formula; symmetry; case; method; remark; CBM effective mass [m_e]
lead strontium hafnium oxide (PbSrHf2O6); P-6m2; -; r²SCAN; -; 0.51
CdZnTi2O6; R3; -; GGA-PBEsol; doubtful; 2.41
lead zirconium tin oxide (Pb2ZrSnO6); Pmm2; +0.75% strain applied along the [100] axis; mBJ; -; 0.39
rutile NiF2; -; +1.6% biaxial strain parallel to (001); GGA-PBEsol; -; 2.14
Ga2ScBN4; Pm; in the unit cell of Ga2AlBN4; GGA-PBEsol; -; 0.34
strontium tin titanium oxide (Sr2SnTiO6); P4/mmm; -; SCAN; doubtful; 0.70
ordered Mg0.2Zn0.8O; Cm; +2% biaxial strain parallel to (100); GGA-PBE; -; 0.18
yttrium indium nitride (YIn2N3); C2/c; -4.5% biaxial strain parallel to (001); GGA-PBEsol; -; 0.16